DFT results

Substitutional Mg on the In site neighboring antisite P on the In sublattice (Mg_In–P_In) in cubic InP [F-43m, #216] (charge -1, atom: P with 3 In at 2.52 to 2.53 Å, 2.3 Å from the defect) was studied in r2SCAN ΔSCF (remark: such values missed their lab check, which had only other elements; one k-point can split like atoms by about 0.3 eV), where its P 2p core-level shift (CLS) referenced to the ideal bulk crystal equals -0.84 eV, its initial-state P 2p binding-energy shift with respect to the pristine crystal equals -0.83 eV and its final-state relaxation contribution to the P 2p BE shift from the perfect-lattice value equals -0.01 eV.
Substitutional Zn on the Ga site neighboring a vacant P site (Zn_Ga–Va_P) in 3C-GaP (charge +2, atom: P with 1 Zn at 2.29 Å and 3 Ga at 2.34 to 2.37 Å, 2.3 Å from the defect) was studied in PBEsol ΔSCF on r2SCAN geometries (remark: such values missed their lab check, which had only other elements; one k-point can split like atoms by about 0.3 eV), where its P 2p core-level shift (CLS) referenced to the ideal bulk crystal equals 0.27 eV.
Within r2SCAN ΔSCF, substitutional P on the Si site (P_Si) in zircon (ZrSiO4) (charge -1, atom: P with 3 O at 1.56 to 1.59 Å and 1 Si at 2.32 Å, part of the defect) (remark: such values missed their lab check, which had only other elements) is found to have a ΔE_B(P 2p) relative to P_Si (q = +1) of -2.66 eV, an initial-state term of ΔE_B(P 2p) (reference: P on the Si site, defect charge +1) of -2.31 eV and a final-state relaxation contribution to the P 2p BE shift (reference: P on the Si sublattice at charge +1) of -0.35 eV.
Within PBEsol ΔSCF on r2SCAN geometries, substitutional Be on the Ga site neighboring substitutional P on the N site (Be_Ga–P_N) in wurtzite GaN (charge -1, atom: P with 1 Be at 2.08 Å and 3 Ga at 2.20 to 2.21 Å, part of the defect) (remark: such values missed their lab check, which had only other elements) is found to have a ΔE_B(P 2p) relative to P_Ga (q = +2) of -6.51 eV.